With r²SCAN, we obtain for a-Ge0.17As0.07Se0.76 (remark: a learned potential made the glass) a zero-frequency dielectric constant of 7.958. Calculations on a-Si0.88Al0.12O1.94 with r2SCAN with HSE06's shift (remark: a learned potential made the glass) yield a calculated band gap energy by the Tauc method of 7.388 eV and a refractive index at 633 nm of 1.479. With r2SCAN+rVV10, we obtain for a-Sn0.28Ga0.27In0.27Zn0.18O1.55 (remark: a learned potential made the glass) an isochoric specific heat capacity from harmonic phonons at 100 K of 0.178 kJ/(kg K), an isochoric specific heat capacity from harmonic phonons at 150 K of 0.262 kJ/(kg K), an isochoric specific heat capacity from harmonic phonons at 200 K of 0.326 kJ/(kg K), an isochoric specific heat capacity from harmonic phonons at 250 K of 0.374 kJ/(kg K), an isochoric specific heat capacity from harmonic phonons at room temperature of 0.409 kJ/(kg K) and an isochoric specific heat capacity from harmonic phonons at 400 K of 0.453 kJ/(kg K). Calculations on interstitial C in amorphous HfAl2O5 (mean over sites) with r²SCAN (remark: the same calculation in HSE06 failed its lab check; a learned potential made the glass) yield a (4+/3+) transition level above the valence band of 2.32 eV, a (3+/2+) triple donor level above the valence band of 0.82 eV, a (2+/1+) double donor level above the valence band of 2.76 eV, a (1+/0) donor level above the valence band of 2.69 eV, a (0/1-) acceptor level above the valence band of 2.73 eV and a (1-/2-) double acceptor level above the valence band of 2.94 eV.